ωB97M-V//ωB97X-D3(BJ) run on gaseous CoHCl3 (remark: spin-contaminated; a species has a lower, rearranged form) finished: energy of the quartet relative to the doublet = 17.2 kJ/mol
ωB97M-V//PBE0-D3(BJ) run on gaseous Co(iPrCp)2 (remark: a ground state's spin is unsure) finished: energy of the quartet relative to the doublet = 18.8 kJ/mol